ordoñezite (zinc antimonate) by MS2 -> lattice parameter a 4.696 Å, unit-cell parameter c 9.326 Å; vs experiment: a = 4.66, c = 9.24 Å (tetragonal)
Ruddlesden–Popper Sr$_{3}$Ti$_{2}$O$_{7}$ (I4/mmm) by revTPSS -> E$_{form}$ -3.17 eV/atom
Re2Al (I4/mmm) by PET-MAD (a learned potential that was trained on r2SCAN), at its own relaxed structure and not DFT's -> volume 14.2 Å³/atom
tetragonal Heusler Rh$_{2}$FeSn by DFT-PBEsol -> unit-cell parameter c 7.017 Å; vs experiment: a = 4.15, c = 6.912 Å (tetragonally distorted Heusler, 293 K)